ceria (CeO₂), cerium-site yttrium; G0W0@r²SCAN + r²SCAN relaxation energies (remark: r2SCAN misplaces the host's 4f levels; less sure for a partly filled d or f shell; the host's gap may be too narrow; the carriers probably lie mostly on the host's atoms; not converged with the cell's size; not checked against measurements); double donor level (+2/+1) above E_v 0.50 eV